Calculated properties

According to transition-state theory on HSE06-D3(BJ)//r2SCAN+rVV10, the reaction BH3(g) → BH2* + H* (dissociative adsorption; BH2 goes to the Sn atom and H to the Si atom) at the two atoms of one dimer (bare Si and bare Sn) on clean Si(001)-(2×1) (2.36 nm² surface cell) (remark: r2SCAN+rVV10 missed its lab check on barriers) has a log10[k(400 °C)/s⁻¹], starting from the adsorbed state of 11.4, a log10[k(600 °C)/s⁻¹], starting from the adsorbed state of 11.8, a log10[k(800 °C)/s⁻¹], starting from the adsorbed state of 12.1 and a log10[k(1000 °C)/s⁻¹], starting from the adsorbed state of 12.2.
According to PBE0-D3(BJ)/SMD//B3LYP-D4, the aqueous cleavage of the Si-Si bond of SiH2(OH)-SiH2CH3 (a cluster model of carbon-doped silicon) by OH⁻ (3 added explicit waters, c(etchant) = 1 mol/L, along the associative path) (remark: this method missed its lab check; the change with temperature is unreliable) has a base-10 logarithm of the per-bond Eyring rate in s⁻¹ at 80 °C and an etchant concentration of 1 mol L⁻¹ of 2.6.
At the rev-vdW-DF2 level, the surface reaction AlH(CH3)* → Al(CH3)* + H* on the Al-terminated γ-TiAl(110) surface (remark: this method missed its lab check; no saddle, as the path falls straight to the products) shows a top of the proposed energy profile, referenced to the adsorbed reactant of 0.03 eV.
At the LAK + Landauer transport level, Al at the Σ27 (115)[1-10] symmetric tilt grain boundary in fcc Cu (occupying Cu lattice sites, 3.01 solutes per nm²) (remark: the same calculation in r2SCAN missed its lab check on pure metals' clean boundaries; may depend on the cell's size; may not be converged; the boundary changed form in its last relaxation) shows a segregation-induced change in GB specific resistance of 0.079 fΩ m², a resistance-area product of 0.203 fΩ m², a R̄ of 18.6 % and a ballistic Landauer conductance per unit area of 0.9172 ×10¹⁵ S/m².
According to ωB97M-V/SMD//B3LYP-D4, the first intermediate in the aqueous cleavage of the Si-O bond of Si(OH)2F-OSiH3 (a cluster model of SiO2) by acid hydrolysis with H3O⁺ (6 further explicit waters, etchant at 1 mol/L, associative path; at this point: adduct) has a Si–O(leaving group) Wiberg bond index of 0.69, an IAO atomic charge at the Si centre of 1.93 e and an IAO charge q(O) of the leaving atom of -1.02 e.
At the r2SCAN+rVV10 level, the reaction [C4H12NSi]* + Ru(tmm)(CO)3 → [C4H12NSi]Ru(tmm)(CO)2* + CO (Ru(tmm)(CO)3 = tricarbonyl(trimethylenemethane)ruthenium) at a full inhibitor layer of bis(dimethylamino)dimethylsilane (bound by SiMe2(NMe2)2 + H* → SiC4H12N* + C2H7N; 1.8 per nm²), less one molecule per cell, on amorphous Al2O3 with 7.2 OH per nm² (1.11 nm² cell) (remark: not checked against measurements; an unconfirmed saddle; one patch of a glass that a learned potential made; the slab has a lower form) shows a transition-state energy relative to the separated reactants of 1.26 eV and an activation barrier from the adsorbed state of 2.07 eV.
At the DD-RSH-CAM level, vanadium (V, which isn't a vacancy) on La's site in hexagonal La2O3 [P-3m1] shows a shortest V–O bond length, q = -4 of 2.09 angstrom and a V dopant offset from the lattice site at q = -4 of 0.63 angstrom.
At the DD-r2SCAN level, the point defect Ga_P in zincblende InP (net spin moment: 1 μB for charge -1, 0 μB for charge -2) shows a double acceptor level (2−/1−) above Ev of 1.12 eV and a double acceptor level (2−/1−) below Ec of 0.36 eV.
According to DFT (r2SCAN), a N_i-N_i pair in wurtzite AlN (charge state 0) (remark: such values missed their lab check) has a N 1s binding energy shift relative to defect-free bulk in the initial-state approximation (single atom 2.9 Å from the defect centre) of -0.47 eV, a N 1s binding energy shift relative to defect-free bulk in the initial-state approximation (single atom 3.1 Å from the defect centre) of 0.28 eV and a N 1s binding energy shift relative to defect-free bulk in the initial-state approximation (single atom 3.2 Å from the defect centre) of -0.25 eV.
At the DFT (r2SCAN) level, an O atom (bonded to 1 In, 1 Ga and 2 Zn at 1.97 to 2.12 Å) in amorphous InGaZnO4 (quenched sample no. 7, free of defects) (remark: such values missed their lab check; a learned potential made the glass) shows a C_Q(¹⁷O) of 3.11 MHz and an EFG asymmetry parameter η of 0.06.
At the r2SCAN+rVV10 level, Hf(NEt2)4 adsorbed on α-cristobalite SiO2(101) with 4.9 single silanols per nm² (0.61 intact molecules per nm²) (remark: at best metastable, as a reacted form is lower in r2SCAN+rVV10) shows a sum of the net atomic Bader charges over the adsorbate of 0.12 e and a ΔE_vac on adsorption of -0.71 eV.
According to PBE0-D4//rev-vdW-DF2, solid W(C2HF2N)(CO)5 (C2HF2N has SMILES [C-]#[N+]C(F)F) (molecular crystal, space group P-1, 2 formula units per primitive cell, hypothetical packing copied from the Cr analogue) (remark: the same calculation in rev-vdW-DF2 missed its lab check on differences between like compounds) has an E_sub (no ZPE or thermal corrections) of 92.6 kJ/mol, a ΔH_sub(298 K) of 87.0 kJ/mol and a D4 vdW part of the vibrationless sublimation energy of 96.0 kJ/mol.
At the HISS level, the point defect S_O in monoclinic ZrO2 [P2_1/c] (on O bonded to 3 Zr at 2.09 Å on average, magnetization 0 μB per cell at charge +4 and 1 μB per cell at charge +3) (remark: it has rearranged away from the named sites; one charge is never the lowest (negative U); a lower electronic state was found; such values missed their lab check) shows an Eem for electron capture at q = +4 (vertical, if radiative) of 1.36 eV.
At the r2SCAN+rVV10 level, rutile TiO2 with 2 N for O and 1 O vacancy in 16 formula units (lowest arrangement found, stress-free, space group Cm, the ideal rutile cell's axes a ≤ b) (remark: this method missed its lab check; the cell is polar, so this may be a frozen ferroelectric's response; undoped rutile TiO2 comes out much too soft) shows a soft-mode wavenumber along a of 157 cm-1, a frequency of the b-polarised soft phonon of 157 cm-1, a soft-mode frequency ωs in the c direction of 51 cm-1, a ratio of the soft-mode dielectric strength to the ionic permittivity along a of 0.16, a fraction of the b-axis ionic permittivity due to the soft mode of 0.16 and a relative contribution of the soft mode to the lattice dielectric constant along c of 0.54.
At the LAK with a full core hole on r2SCAN geometries level, the mean spectrum of 8 random O atoms in amorphous In-Ga-Zn oxide (In:Ga:Zn = 3:1:1) (defect-free, quenched sample 1, 1 eV broadening, energy scale calibrated to ZnO's measured peak) (remark: such values missed their lab check; a learned potential made the glass) shows an O K-edge onset energy (σ = 0.25 Mb) of 531.74 eV, an absorption-weighted mean photon energy ⟨E⟩ at the O K edge from 528 to 548 eV of 538.35 eV, a X-ray absorption peak energy Ep (O K edge, 1st of 2 peaks) of 534.3 eV and an O K-edge absorption peak energy (2nd of 2 peaks) of 546.1 eV.
At the optB88-vdW//rev-vdW-DF2 level, OH adlayer on the Al/Ir-terminated IrAl(110) surface (surface cell area 1.02 nm²) (remark: not checked against measurements; the surface itself rearranges; lies above a mixture of thinner and denser layers in rev-vdW-DF2) shows an E_f per adsorbate at 9.8 nm⁻² (average, referenced to H2O(g) and H2(g)) of -0.74 eV.
At the ωB97M-V//PBE0-D3(BJ) level, the gas-phase reaction Zr(SiCl3)Cl3 → ZrCl3 + SiCl3 (remark: not checked against measurements) shows a BDE at 298 K of 235.6 kJ/mol, a G(products) − G(reactants) at 298 K and 1 bar of 183 kJ/mol, a G(products) − G(reactants) at 500 K and 1 bar of 144 kJ/mol and a G(products) − G(reactants) at 700 K and 1 bar of 105 kJ/mol.
According to r2SCAN+rVV10//rev-vdW-DF2, adsorbed CNH2 on the silicon-terminated (210) surface of TiSi (indexed with b < c < a) (remark: the same calculation in rev-vdW-DF2 missed its lab check) has an energy of formation from CH4(g), NH3(g) and H2(g) of 1.43 eV.
At the DD-r2SCAN level, the point defect H_i in CaF2 [Fm-3m] (lowest-energy configuration for each charge state) (remark: not checked against measurements) shows a relaxation volume in charge state +1 with the Fermi level at the valence band maximum of 6.2 Å³, a relaxation volume (charge state +1, electron reservoir at the CBM) of 17.6 Å³, a minimum dE_f/dε over defect orientations for biaxial tensile strain in the (001) plane, q = +1, EF at the VBM of -92 meV/%, a maximum dE_f/dε over defect orientations for biaxial tensile strain in the (001) plane, q = +1, EF at the VBM of -33 meV/%, a dE_f/dε for uniaxial stress ∥ [110] (ε > 0 in tension, q = +1, EF = E_VBM, min. over orientations) of -69 meV/% and an upper limit over orientations of the formation energy vs. tensile strain slope, uniaxial stress along [110], charge +1, Fermi energy at the valence band edge of 17 meV/%.
According to DD-RSH-CAM, interstitial As in Al7BN8 [Cm] (an ordered alloy) (remark: a lower state may be missing; a further charge may be stable; this method missed its lab check) has a most positive stable charge state of 3 e.
According to HSE06 + a hydrogenic model with r2SCAN's band mass, the point defect Sn_B in c-BAs (remark: this method missed its lab check) has a donor level (0/1+) above Ev of 1.78 eV and a donor level (0/1+) below Ec of 0.05 eV.
At the ωB97M-V//ωB97X-D3(BJ) level, gaseous Si(O)H(OH) (name: hydrido(hydroxo)oxosilicon) (remark: not checked against measurements) shows a vertical IP of 10.98 eV, an ionization energy (adiabatic) of 10.45 eV, an adiabatic electron affinity (AEA) of 0.46 eV and a negative-ion vertical detachment energy of 1.53 eV.
At the DD-RSH-CAM level, the point defect Cr_B in h-BN shows a shortest Cr–N bond length, q = +1 of 1.76 angstrom, a Cr dopant offset from the lattice site at q = +1 of 0.97 angstrom, a shortest Cr–N bond length, q = 0 of 1.83 angstrom, a Cr dopant offset from the lattice site at q = 0 of 1.02 angstrom, a shortest Cr–N bond length, q = -1 of 1.90 angstrom and a Cr dopant offset from the lattice site at q = -1 of 1.07 angstrom.
According to HSE06 on r2SCAN geometries, an In atom (with a share of the trapped electrons; neighbours O at 2.07, 2.11, 2.16 and 2.29 Å; nearest metal Zn at 2.69 Å; 2.02 Å from the defect) at an O vacancy (charge 0; the missing O was bonded to 2 In and 2 Zn; nearest metals Zn at 1.7 Å, In at 1.8 Å, In at 2.0 Å, Zn at 2.4 Å and Zn at 3.1 Å) in amorphous In-Ga-Zn-O (In:Ga:Zn = 5:1:6) (remark: such values missed their lab check, which had only other elements; a learned potential made the glass) has a quadrupole coupling constant C_Q of ¹¹⁵In of -218 MHz and an EFG asymmetry parameter η of 0.78.